Compound & Space group & Case & Functional & Remark & Result \\
\hline
Hf$_{3}$RuCo$_{2}$ & #164 & - & PBEsol & - & formation energy from the elements -0.49 eV atom⁻¹ \\
Sc$_{4}$BSb$_{2}$ & #139 & (100) biaxial strain, ε = -3% & SevenNet-0 (machine-learned potential) & - & E$_{strain}$ 21.22 meV per atom; mean in-plane normal stress in the tension-positive convention -5.449 GPa \\
Mg$_{3}$Y$_{4}$Co$_{2}$ & #10 & uniaxial [100] strain of +0.75% & HSE06 & - & calculated band gap 0.00 eV \\
BaSrCa$_{2}$Se$_{8}$ & #89 & lattice fixed to that of BaSrCa$_{2}$Te$_{8}$ & r²SCAN & - & electron band mass 0.45 m_0 \\
BePb$_{3}$S$_{4}$ & #215 & - & r²SCAN & - & N(E) within ~0.2 eV of E$_{F}$ 0.051 states/eV per atom \\
C10H10Br4N2Zn & P21/c & on the lattice of C10H10Cl4N2Zn & rVV10 & - & electron band mass 3.06 m_0 \\
Fe$_{2}$Co$_{7}$Pd$_{3}$ & #8 & - & HSE06 & doubtful: it includes the strain energy of another functional's geometry & formation energy from the elements -0.12 eV atom⁻¹ \\
AgZn2GaS4 & Ama2 & - & HSE06 & - & ΔE relative to the I$\bar{4}$2m configuration 42.92 meV per atom \\
ZnHgSSe & P3m1 & -3% biaxial strain in the (10-10) plane & r²SCAN & without LO-TO splitting & maximum zone-center phonon frequency (no LO-TO splitting) 314 1/cm \\
Zn$_{5}$Cu & #123 & lattice fixed to that of Ag$_{5}$Cu & PBEsol & - & nearest-neighbor distance averaged over all atoms 2.750 angstrom; ⟨d$_{NN}$⟩ (Zn site, 12-fold coordination) 2.837 angstrom \\
C4H8N10O8 & P-1 & -1.5% biaxial strain in the (001) plane & r2SCAN+D3(BJ) & doubtful & electron band mass 4.10 m_0 \\
Cs$_{2}$Li$_{2}$ZrSe$_{4}$ & #21 & - & HSE06 & - & formation energy from the elements -1.49 eV atom⁻¹ \\